HSE06 gives a substitutional tungsten impurity at the hafnium site adjacent to a substitutional zirconium impurity at the hafnium site in monoclinic HfO2 (P21/c) (charge 0, spin 1, about C1 symmetry, nucleus: Hf with 7 O at 2.04 to 2.24 Å, 3.4 Å from the atom with the most spin) (remark: hardly checked against measurements for such a metal; the isotropic part lacks core polarization) a smallest-magnitude principal value of the ¹⁷⁷Hf hyperfine tensor of 5.66 MHz, a ¹⁷⁷Hf HFC principal value Aii (second largest in magnitude) of 5.98 MHz and a principal component of A(¹⁷⁷Hf) with the largest absolute value of 6.50 MHz.